DFT results

interstitial H in amorphous InGaZnO4 (cooled at 3 K/ps); DFT (r2SCAN) (remark: a learned potential made the glass; not checked against measurements; the RPA puts such levels lower in energy); standard deviation across defect sites of the +1/-1 thermodynamic transition level (non-hydride configurations excluded at charge -1): 0.16 eV